At the r2SCAN+rVV10 level, Mg₃Be₄Te₇ (space group No. 5) shows a ΔE_f of -0.66 eV atom⁻¹. According to r2SCAN, Ti₄Nb₂Re₄Hg₃ (space group No. 139) has a ΔE_f of -0.28 eV atom⁻¹. At the r2SCAN level, K₄CuCl₅ (space group No. 63) shows a ΔE_f of -1.88 eV atom⁻¹. According to HSE06, LaHfNbO₆ (space group No. 33) has a ΔE_f of -3.38 eV atom⁻¹.